{"compound": "α-cristobalite SiO2(101) with 4.9 single silanols per nm²", "system": "band of the Si-O stretch of OH bonded to Hf and Si (mixed with the torsion of OH bonded to Si; 2 modes per cell) at the reacting site before the step Hf-O-H* + TiCl4 → Hf-O-TiCl3* + HCl (earlier: HfCl4 binds at O-H and loses Cl as HCl, then H2O replaces the grafted group's Cl with OH, releasing HCl (three times)), 1.6 nm² cell", "method": "r²SCAN+rVV10", "remark": "such values missed their lab check in r2SCAN+rVV10", "harmonic wavenumber of the lowest mode in the band [cm-1]": 840, "harmonic wave number of the uppermost mode in the band [cm-1]": 857, "harmonic wavenumber ν̃ probed by a surface-normal electric field [cm-1]": 855, "harmonic frequency for in-plane polarization [cm-1]": 842}